Simulation summary

crystal; space group; case; functional; remark; result
α-Al2O3; R-3c; Ge on Al's site next to a vacancy of Al, charge -1, spin 1/2, about C1 symmetry, nucleus: Ge with 6 O at 1.84 to 1.95 Å, part of the defect, 5.46 Å from the atom with the most spin; r²SCAN on HSE06 geometries; -; "quadrupole coupling eQVzz/h of ⁷³Ge -7.46 MHz; net spin on the atom (in its Voronoi cell) 0.000 electrons"
In(acac)3 adsorbed on amorphous InGaZnO4 with 6.9 OH per nm²; -; coverage 0.43 per nm², intact; rev-vdW-DF2//r²SCAN+rVV10; "not checked against measurements; partly dissociated, with a bond stretched by over 18%; one small patch, and a learned potential made the glass; the surface is metastable, as it has a lower form; a bond of the surface opens"; adsorption energy (negative if bound) -1.68 eV